First-principles data

## hydroxylated m-HfO2 (-111) with 2.3/nm² terminal OH and 2.3/nm² bridging OH, subsequently modified by replacing OH with F (3.1/nm²), recoil ejection of F from the surface, 7.957 eV F recoil perpendicular to and away from the surface, site 0.81 Å below the outermost atom, 2 F–Hf surface bonds, cell area 1.31 nm², 0 K, one run
r2SCAN molecular dynamics results
gain in potential energy (at 6.11 fs): 0.91 eV
gain in potential energy (at 12.77 fs): 2.23 eV
gain in potential energy (at 18.91 fs): 3.14 eV
gain in potential energy (at 27.07 fs): 3.99 eV
gain in potential energy (at 35.97 fs): 4.58 eV
gain in potential energy (at 44.97 fs): 4.92 eV

## F-dosed clean W(110), 14.2 F atoms/nm², one impact of a neutral 15 eV Ar atom, incidence angle 0° from the normal, closest approach of the incident line 1.68 Å to F 1.6 Å up and 1.37 Å to F 1.3 Å up from the top, substrate temperature 0 K, depths taken below the uppermost host atom, with negative values above it
r2SCAN molecular dynamics results
remark: one trajectory, not a mean
gain in potential energy (at 1.3 fs): -0.03 eV
gain in potential energy (at 8.9 fs): 0.09 eV
gain in potential energy (at 16.6 fs): 1.14 eV
gain in potential energy (at 26.2 fs): 4.74 eV
gain in potential energy (at 40.2 fs): 8.59 eV
gain in potential energy (at 57.2 fs): 8.94 eV

## Si(111) bearing one H on each top Si atom, 5.2 per nm² of these then exchanged for F, one impact of a neutral 50 eV Ar atom, incident along the surface normal, aim point 0.1 Å from the topmost Si, trajectory 0.10 Å from H (1.5 Å above the top) and 0.10 Å from a top Si, T = 0 K, depth measured down from the topmost host atom (negative above)
r2SCAN molecular dynamics results
remark: one trajectory, not a mean
gain in potential energy (at 0.8 fs): 0.00 eV
gain in potential energy (at 5 fs): 0.11 eV
gain in potential energy (at 9.2 fs): 1.04 eV
gain in potential energy (at 13.4 fs): 5.48 eV
gain in potential energy (at 16.7 fs): 12.37 eV
gain in potential energy (at 18.2 fs): 10.67 eV

## surface obtained by adding 1.3 Cl atoms per nm² to bare Mo(100), recoil ejection of MoCl from the surface, MoCl kicked as a unit along the outward surface normal, shared ligands included, bound by 9 Mo-Mo and 1 Cl-Mo bonds, Mo 2.11 Å below the topmost atom, 0.79 nm² supercell, T = 0 K, one 8.232 eV recoil trajectory
r2SCAN molecular dynamics results
gain in potential energy (at 15.9 fs): 1.35 eV
gain in potential energy (at 33.59 fs): 2.94 eV
gain in potential energy (at 53.54 fs): 4.09 eV
gain in potential energy (at 76.5 fs): 5.02 eV
gain in potential energy (at 101.5 fs): 5.71 eV
gain in potential energy (at 131 fs): 6.26 eV

## bare TiN(100) slab, one impact of a neutral 35 eV Ar atom, normally incident on a substrate at 0 K, aimed 0.1 Å off the center of the widest hollow among the outermost atoms, along a line 1.40 and 1.58 Å from two top-layer nitrogen atoms, depths from the outermost substrate atom, negative on the vacuum side
r2SCAN molecular dynamics results
remark: one trajectory, not a mean
gain in potential energy (at 1 fs): -0.03 eV
gain in potential energy (at 6 fs): -0.03 eV
gain in potential energy (at 11 fs): 0.25 eV
gain in potential energy (at 16.1 fs): 2.02 eV
gain in potential energy (at 21.4 fs): 8.48 eV
gain in potential energy (at 26.5 fs): 16.80 eV

## bare MgO(100), one impact of a neutral 5 eV H atom, incident along the normal, on a line that passes 1.09 Å from O at the top and 1.11 Å from Mg at the top, slab at 0 K, depths below the host's highest atom, negative above it
r2SCAN molecular dynamics results
remark: the total energy wasn't well conserved; one trajectory, not a mean
gain in potential energy (at 0.3 fs): -0.05 eV
gain in potential energy (at 2.3 fs): -0.13 eV
gain in potential energy (at 4.3 fs): -0.21 eV
gain in potential energy (at 6.3 fs): 0.16 eV
gain in potential energy (at 8.6 fs): 1.95 eV
gain in potential energy (at 11.4 fs): 3.20 eV

## GaN(0001) partially Cl-terminated, 3 Cl to every 4 top-layer Ga, one impact of a neutral 15 eV Ar atom, 0° off-normal, 0 K slab, initial line of flight 1.42 Å from Cl (1.8 Å above z = 0) and 0.16 Å from Ga (0.1 Å below), depth z positive into the slab from the outermost host atom
r2SCAN molecular dynamics results
remark: one trajectory, not a mean
gain in potential energy (at 251.2 fs): 5.17 eV
gain in potential energy (at 335.4 fs): 5.19 eV

## fluorinated α-Al2O3(0001), with 15.3 bridging F per nm², then modified (O replaced by 2 F: 0.7 per nm²), recoil ejection of AlF from the surface, one trajectory at a recoil energy of 13.75 eV, collective outward-normal kick to AlF including bridging ligands, 2 Al-O, 3 Al-F and 1 F-Al surface bonds, Al 3.50 Å below the highest atom, 1.37 nm² cell, 0 K
r2SCAN molecular dynamics results
remark: may be off, as the trajectory didn't conserve energy well
gain in potential energy (at 81.6 fs): 8.56 eV
gain in potential energy (at 102.02 fs): 8.53 eV
gain in potential energy (at 131.64 fs): 8.99 eV
gain in potential energy (at 165.58 fs): 8.95 eV
gain in potential energy (at 365.52 fs): 9.22 eV

## reconstructed OH-terminated amorphous InGaZnO4 after substitution of OH by F at an areal density of 3.4 nm⁻², recoil ejection of InF from the surface, outward-normal kick to InF (4× In-O, 1× In-F surface bonds, In at −1.99 Å relative to the highest atom), 1.16 nm² cell area, 0 K, one trajectory, 8.959 eV recoil
r2SCAN molecular dynamics results
remark: may be off, as the trajectory didn't conserve energy well; a learned potential made the glass
gain in potential energy (at 193.3 fs): 6.23 eV
gain in potential energy (at 269.8 fs): 5.98 eV
gain in potential energy (at 335.8 fs): 6.84 eV
gain in potential energy (at 421.3 fs): 6.54 eV
gain in potential energy (at 497.8 fs): 6.42 eV

## clean Ru(0001), one impact of a neutral 25 eV Ar atom, normally incident, aimed 0.77 Å from a top-layer Ru atom and 1.30 Å from one 2.0 Å deep, substrate temperature 0 K, depths relative to the highest substrate atom, negative above it
r2SCAN molecular dynamics results
remark: one trajectory, not a mean
gain in potential energy (at 1.2 fs): -0.03 eV
gain in potential energy (at 7.1 fs): -0.02 eV
gain in potential energy (at 13 fs): 0.16 eV
gain in potential energy (at 19 fs): 1.33 eV
gain in potential energy (at 25.5 fs): 10.04 eV
gain in potential energy (at 28.6 fs): 15.62 eV

## monolayer of MoS2, then modified (S replaced by 2 O: 2.9 per nm²), recoil ejection of SO from the surface, 1.40 nm² cell, 0 K, one simulation of a 2.449 eV kick along the outward normal to the whole SO unit, which is anchored by 2 S-O bonds and whose S sits 0.87 Å below the top atom
r2SCAN molecular dynamics results
remark: may be off, as the trajectory didn't conserve energy well
gain in potential energy (at 19.81 fs): 0.71 eV
gain in potential energy (at 40.81 fs): 1.11 eV
gain in potential energy (at 67.81 fs): 1.43 eV
gain in potential energy (at 103.81 fs): 1.68 eV
gain in potential energy (at 163.81 fs): 1.75 eV
gain in potential energy (at 394.8 fs): 2.16 eV

## bare wurtzite ZnO(10-10), recoil ejection of Zn from the surface, kick along the outward normal to the Zn atom, which has 3 Zn-O bonds to the surface and lies 0.34 Å below the highest atom, 1.34 nm² cell at 0 K, one trajectory after a recoil of 9.847 eV
r2SCAN molecular dynamics results
gain in potential energy (at 9.73 fs): 0.64 eV
gain in potential energy (at 20.5 fs): 2.17 eV
gain in potential energy (at 32.82 fs): 4.10 eV
gain in potential energy (at 45.03 fs): 5.36 eV
gain in potential energy (at 62.19 fs): 6.01 eV
gain in potential energy (at 83.18 fs): 7.22 eV